First-principles data

r²SCAN+rVV10 gives Ga adatom on free-standing DV-graphene (at its adsorption site) a Bader partial charge of gallium of 0.59 e and a minimum Ga–C distance of 2.41 angstrom.
RPBE//r²SCAN+rVV10 gives the reaction RuCp2 → C10H9Ru* + H* (dissociative adsorption) on bare Pt(111) (1.07 nm² cell) (remark: not checked against measurements; its electronic state is in doubt) a ΔE_ads before reaction (negative if bound) of 0.44 eV, an energy of reaction, from isolated reactants to product of 0.73 eV and a product energy referenced to the separated reactants, at the energetically preferred site found of 0.48 eV.
RPBE gives the Σ81 (778)[1-10] symmetric tilt grain boundary in bcc W (remark: not checked against measurements) an ideal work of separation of 4.53 J/m².
unimolecular rate theory on ωB97M-V//PBE0-D3(BJ) predicts that gaseous Sc(Me-amd)3 (10 Pa in 100 Pa of N2, Me-amd: N,N'-dimethylacetamidinate) (remark: this method missed its lab check on main-group rates) has a log₁₀ k_uni,tot (s⁻¹), upper bound for one-step decomposition at T = 100 °C of -20.7, a log₁₀ k_uni,tot (s⁻¹), upper bound for one-step decomposition at T = 200 °C of -12.4, a log₁₀ k_uni,tot (s⁻¹), upper bound for one-step decomposition at T = 300 °C of -7.0, a log₁₀ k_uni,tot (s⁻¹), upper bound for one-step decomposition at T = 400 °C of -3.2 and a lower-limit temperature for total one-step unimolecular decomposition at 0.01 s⁻¹ of 455 °C.
r²SCAN+rVV10 gives the reaction Hf(C2H5)2* + 2 Cl* → Hf vacancy + HfCl2(C2H5)2(g) at a top Hf atom (originally bonded to 4 O and 3 Cl) on chlorinated m-HfO2(-111), Cl areal density 9.2 × 10¹⁴ cm⁻² (surface area of 1.31 nm² per cell) (remark: not checked against measurements; includes the strain of a crowded layer; may include a rearrangement of the surface) an energy required for desorption of the etch product of 1.83 eV.
HSE06 ΔSCF on r²SCAN geometries gives a Ga atom (neighbours O at 1.83, 1.84 and 1.85 Å; H at 1.63 Å; nearest metal Ga at 2.75 Å; 1.63 Å from the defect) at an O vacancy holding one H (charge +1; as H on metal; the missing O was bonded to 3 Ga; nearest metals Ga at 1.8 Å, Ga at 1.8 Å, Ga at 2.2 Å, Ga at 3.5 Å and Ga at 3.9 Å) in amorphous In-Ga-O with In:Ga = 1:5 (remark: not checked against measurements; a learned potential made the glass; without the cell's charged background, about 0.2 eV higher per unit of positive charge) a core-electron binding energy shift ΔCEBE of Ga 2p from the Ga mean in the defect-free film of 0.32 eV.
rev-vdW-DF2 predicts that CCH2CHC adsorbed on Ir(211) has a minimum adsorbate–surface C–Ir distance of 1.85 angstrom, a longest intra-adsorbate C-C bond length of 1.54 angstrom and a longest C-H bond length in the adsorbate of 1.11 angstrom.
B3LYP-D4/C-PCM predicts that the fourth transition state in the aqueous cleavage of the Ge-O bond of GeF3-OGe(OH)3 (a cluster model of GeO2) by HF with H3O⁺ (3 further explicit waters, etchant at 1 mol/L, its parts already together, associative path; at this point: Ge-O breaks and H transfer) has a germanium–oxygen separation along the bond to the leaving group of 2.498 angstrom and a magnitude of the imaginary wavenumber of 58 1/cm.
optB88-vdW//rev-vdW-DF2 gives surface decomposition of CH3C(CH)CH3* to CH3C(C)CH3* + H* on the Si termination of TaSi2(10-12) (remark: not checked against measurements) a reaction energy with each species adsorbed separately of -0.04 eV.
rev-vdW-DF2 gives one Pt atom on a free-standing trigonal-prismatic (1H) NbS2 monolayer missing one S atom from its upper face (landing site for approach from below) a Bader partial charge of platinum of -0.14 e, a Hirshfeld-partitioned spin magnetization on Pt of 0.00 Bohr magnetons, a total magnetisation of 0 Bohr magnetons, a minimum Pt–S distance of 2.26 angstrom and a minimum Pt–Nb distance of 2.71 angstrom.
r²SCAN+rVV10 predicts that the reaction NH2N(CH3)2(g) → NH2* + N(CH3)2* (dissociative adsorption; NH2 goes to the N atom and N(CH3)2 to the Ga atom) at two top atoms that surface each other across a trough (bare Ga and bare N) on clean GaN (10-10) (A = 1.32 nm² per surface cell) has a ZPE correction to the activation barrier, relative to the adsorbed state of -0.17 eV, a zero-point energy correction to the transition-state energy relative to the separated reactants of -0.06 eV, a zero-point energy correction to the adsorption energy before reaction of 0.11 eV and a ΔE_ZPE of the product state, referenced to the separated reactants of 0.01 eV.
r²SCAN gives an O atom (bonded to 3 Ga; 2.57 Å from the defect) at an O vacancy holding one H (charge -1; as H on metal; the missing O was bonded to 3 Ga; nearest metals Ga at 1.6 Å, Ga at 1.9 Å, Ga at 2.4 Å, Ga at 3.2 Å and Ga at 3.5 Å) in Ga2O3 in the amorphous state (remark: not checked against measurements; a learned potential made the glass; metals trap two of the electrons, and in HSE06 such forms are almost never as stable as charge +1; without the cell's charged background, about 0.2 eV higher per unit of positive charge; with the core hole its sign may differ) an initial-state ΔBE(O 1s) vs. the O mean in the defect-free film of -0.63 eV and an O 1s binding energy shift in the initial-state approximation, relative to the same atom without the defect of -0.04 eV.
r²SCAN ΔSCF on r²SCAN+rVV10 geometries predicts that an O atom (bonded to C, and to Zn of the surface) of intact adsorbed CoCp(CO)2 on pristine am-InGaZnO4 surface (coverage = 0.86/nm2) (remark: not checked against measurements; one small patch, and a learned potential made the glass; a bond of the surface opens) has a core-level O 1s binding-energy shift (relative to O bonded to C in gaseous CoCp(CO)2) of -1.71 eV, an initial-state part of the O 1s shift (relative to O bonded to C in gaseous CoCp(CO)2) of -0.37 eV and a final-state (screening) part of the O 1s shift (relative to O bonded to C in gaseous CoCp(CO)2) of -1.34 eV.
HSE06 predicts that V_{Al}–Si_{Al} in corundum (Al2O3) (charge -1, spin 1/2, about C1 symmetry, nucleus: O with 3 Al at 1.87 to 1.99 Å, with the most spin) has a smallest-magnitude principal value of the ¹⁷O hyperfine tensor of 70.7 MHz, a ¹⁷O HFC principal value A_ii (second largest in magnitude) of 70.8 MHz, a ¹⁷O A-tensor eigenvalue of largest magnitude of -302 MHz and a core spin-polarisation contribution to A_iso(¹⁷O) of 104 MHz.
r²SCAN gives O_{i}–Hf_{Si} in beta-Si3N4 (charge -2, C1 but nearly Cs symmetry, atom: the defect's O, with 1 Si and 1 Hf as neighbours) a bond angle θ(Si-O-Hf) of 132 degrees.
r²SCAN+rVV10 predicts that N2 at an selenium site in freestanding monolayer 2H-WSe2 has a ground-state charge for electron chemical potential at midgap of 0.00 e.
HSE06 + Boltzmann transport with a constant relaxation time predicts that BaSi (Cmcm) (DFT-r2SCAN optimised structure, c_0 < a_0 < b_0) (remark: the same calculation in r2SCAN missed its lab check on Hall coefficients for a constant mean free path; the mean Hall coefficient's sign depends on the scattering that is assumed; so anisotropic that a polycrystal's value can lie far from the mean) has a normal Hall coefficient at 295 K (low field along a, negative for n-type conduction) of -45.7 ×10⁻¹⁰ m³/C, a low-field ordinary Hall constant at 295 K for a field applied along the b direction (positive if hole-like) of 161 ×10⁻¹⁰ m³/C, an ordinary Hall coefficient R_0 in the low-field limit (T = 295 K, H ∥ c, negative for electrons) of -15.3 ×10⁻¹⁰ m³/C and an ordinary R_H at 295 K (low-field limit, directional average, negative if electron-like) of 33.2 ×10⁻¹⁰ m³/C.
harmonic transition-state theory on rev-vdW-DF2 gives Co(CO)2(NO)(a) → Co(CO)(NO)(a) + CO(a) at the Si-terminated CoSi2(111) surface (remark: this method missed its lab check on barriers; no saddle, as the path falls straight to the products; a reactant or product has no intact minimum) a log10 of the reverse reaction rate per site in s⁻¹ at unit coverages and 300 °C of 5.4.
r²SCAN+rVV10 gives a slab model of the tetragonal ZrO2 (101) surface (P42/nmc, free-standing, 5 cation layers) (indexed to lattice parameters 3.6, 3.6 and 5.2 Å, peroxo groups on both faces, from 4 added O per 45 Å² cell on each) (remark: not checked against measurements) a bulk-referenced out-of-plane strain between cation planes 1 and 2 (labeled from the higher-vacuum-level side) of 3.6 %, a bulk-referenced out-of-plane strain between cation planes 2 and 3 (labeled from the higher-vacuum-level side) of 0.6 %, a bulk-referenced out-of-plane strain between cation planes 3 and 4 (labeled from the higher-vacuum-level side) of 1.5 % and a bulk-referenced out-of-plane strain between cation planes 4 and 5 (labeled from the higher-vacuum-level side) of 5.8 %.
PBEsol + dilute-defect thermodynamics gives the point defect Zr_{i} in ZrSi2 (Cmcm) (most favourable hollow-site position identified, excluding dumbbell configurations) (remark: not checked against measurements) an Arrhenius formation energy at 300 °C at exact stoichiometry of 6.26 eV, an effective defect formation energy E_f,eff from the local Arrhenius slope of concentration at 300 °C, off-stoichiometric with 0.2 at.% excess Si of 7.46 eV and an effective defect formation energy E_f,eff from the local Arrhenius slope of concentration at 300 °C, off-stoichiometric with 0.2 at.% excess Zr of 3.74 eV.
ωB97M-V//r²SCAN+rVV10 predicts that a neutral Ge atom on Si's site in chlorine-passivated silicon (001) surface with 2×1 periodicity (A = 2.36 nm² per surface cell) (remark: r2SCAN+rVV10 missed its lab check) has an E(top layer) − E(layer 9) of 0.36 eV, a segregation energy from the ninth to the second atomic layer, negative if favourable of -0.03 eV, a segregation energy from layer 9 to layer 3 (between dimer rows), negative if favorable of -0.03 eV, an energy of the atom in the third layer under a dimer row relative to the ninth layer of 0.02 eV, a ΔE(9→4) between dimer rows, negative when favorable of -0.03 eV and an energy of the atom in the fourth layer under a dimer row relative to the ninth layer of 0.03 eV.
r²SCAN predicts that the hcp Ru (11-22)[1-100] symmetrical tilt grain boundary containing W (substitutional (Ru replaced), solute loading 4.23 atoms per nm²) has a shortest W–Ru interatomic distance of 2.64 angstrom, a W solute Bader net charge of 0.88 e and an expansion normal to the boundary relative to the clean boundary of 0.04 angstrom.
RPBE predicts that S at the coincidence interface of Mo(110) with TiN(001) (one solute atom per 0.84 nm², matched at 12:10 surface cells, rotated by 26.2°, TiN strained by -1.9% and -4.1%) (remark: the same calculation in r2SCAN missed its lab check; an idealized interface, with no sites tried inside the TiN; the fracture surfaces are metastable) has a Rice-Wang change in work of separation per solute atom, solute on the Mo fracture surface (negative if embrittling) of -1.61 eV.
HSE06 on r²SCAN geometries gives a Ga atom (bonded to 4 O; 3.77 Å from the defect) at an O vacancy holding one H (charge -1; as H on metal; the missing O was bonded to 1 In, 1 Ga and 1 Zn; nearest metals Ga at 1.8 Å, Zn at 2.0 Å, In at 2.5 Å, Zn at 3.0 Å and Zn at 3.3 Å) in non-crystalline In–Ga–Zn oxide with [In]:[Ga]:[Zn] = 2:1:2 (remark: such values missed their lab check; a learned potential made the glass; it may ionize in a larger cell; metals trap two of the electrons, and in HSE06 such forms are almost never as stable as charge +1; includes a lasting rearrangement of the glass) a ⁷¹Ga quadrupole coupling constant (C_Q) of -22.8 MHz.